Computed values

formula & symmetry & functional & average volume per atom [Å3/atom] \\
\hline
Cs$_{6}$GaBi$_{3}$ & #11 & r²SCAN+rVV10 & 45 \\